Simulation summary

Compound, Space group, System, Functional, Remark, Specific surface energy [J/m²]
NiCaPN, P4/nmm, "(1 0 0)-oriented surface, 7.2 Å slab", PET-OMat-S (machine-learned potential), -, 1.17
IrV2Te6, C2/m, "(0 1 0)-oriented surface, 4.0 Å slab", MACE-MPA-0 (machine-learned potential), -, 0.39
Y5Au4Al, P4/mmm, "(110) surface, 10.1 Å film", r²SCAN+SOC, -, 1.09
BeHgMgS3, P3m1, "(11-20)-oriented surface, 7.7 Å slab", MACE-MPA-0 (machine-learned potential), -, 0.18
MnSr2O3F, P4/nmm, "(1 0 0)-oriented surface, 9.5 Å slab", r²SCAN, not the ground state, 0.92
MgYPdAg, F-43m, "(110) surface, 12.0 Å film", r²SCAN, -, 1.01
ZnPt4Fe, P4/mmm, "(1 1 0)-oriented surface, 7.7 Å slab", r²SCAN, doubtful: it includes the strain energy of another functional's geometry, 2.03
ZnCuRh2Sc4, R-3m, "(10-10)-oriented surface, 6.6 Å slab", SG4, doubtful: it includes the strain energy of another functional's geometry, 1.70
Rb2HgGeSe4, I-4, "(100) surface, 3.9 Å film", mBEEF, doubtful: it includes the strain energy of another functional's geometry, 0.20
SnTi2Ca2O8, C2/m, "(1 1 0)-oriented surface, 10.5 Å slab", MACE-MPA-0 (machine-learned potential), -, 0.80
MoW8Nb2, C2/m, "(1 0 0)-oriented surface, 15.6 Å slab", r²SCAN+SOC, doubtful: it includes the strain energy of another functional's geometry, 3.51
SrAuP, P-6m2, "(11-20) surface, 6.4 Å film", LDA, doubtful: it includes the strain energy of another functional's geometry, 1.20
SrCuNiF6, C2, "(100) surface, 5.4 Å film", MACE-MPA-0 (machine-learned potential), -, 0.43
Ti2Ba3O6, I4/mmm, "(1 0 1)-oriented surface, 11.7 Å slab", HSEsol, doubtful: it includes the strain energy of another functional's geometry, 0.95
InNi2La, P6_3/mmc, "(10-10)-oriented surface, 11.5 Å slab", r²SCAN, -, 1.45
CoIr2, I4/mmm, "(0 0 1)-oriented surface, 10.9 Å slab", SevenNet-l3i5 (machine-learned potential), -, 2.62
In3ZrHf2, Cmmm, "(0 1 0)-oriented surface, 19.7 Å slab", r²SCAN+SOC, -, 1.43
Ag8Au, I4/mmm, "(1 0 0)-oriented surface, 17.2 Å slab", vdW-DF, doubtful: it includes the strain energy of another functional's geometry, 0.97
IrZrAs, Imm2, "(1 0 0)-oriented surface, 4.1 Å slab", mBEEF, doubtful: it includes the strain energy of another functional's geometry, 1.74
AgTiZr, I4mm, "(1 0 0)-oriented surface, 9.3 Å slab", r²SCAN, -, 1.90
Pd4Mn, I4/m, "(0 0 1)-oriented surface, 5.9 Å slab", PBEsol, not the ground state, 1.87
ZnCu2SiO4, C2/m, "(0 1 0)-oriented surface, 4.2 Å slab", r²SCAN+rVV10, -, 1.30
Fe5O8, C2/m, "(1 1 0)-oriented surface, 9.5 Å slab", r²SCAN+rVV10, doubtful: it includes the strain energy of another functional's geometry, 1.12
fluorite-type FeSi2, -, "(1 1 0)-oriented surface, 7.6 Å slab", r²SCAN+rVV10, doubtful: it includes the strain energy of another functional's geometry, 1.89